- trigonal magnesium arsenide (P-3m1), at the lattice parameters of Mg₃Sb₂: PBE0 calculated direct band gap 1.323 eV [experiment: unstrained Mg3As2 (cubic, Ia-3): band gap = 2.6 eV]
- HfTiO4 (I-4m2), +2% biaxial strain in the (001) plane: HSE06 calculated direct band gap 3.983 eV
- rhombohedral MgScGaO₄ (R3m): GW (G₀W₀@PBE) calculated direct band gap 4.841 eV
- orthorhombic ordered AlP₀.₂₅As₀.₇₅ (Pmm2), +3% biaxial strain in (001), no Poisson relaxation: PBEsol calculated direct band gap 1.258 eV